First-principles data

Q: What does r2SCAN give for Al on N's site in a stack of orthorhombic Hf0.5Zr0.5O2 between TiN(111) electrodes (in the electrode's outer plane at interface 1, at a site bonded to 6 Ti, 6.3×10¹³ per cm²) (remark: one site in one model; the defect moves or rebonds away from this site; includes another atom's leaving its site)?
A: The Al–N bond length, the shortest bond of the Al atom is 2 Å and the aluminum Bader charge is 0.48 e.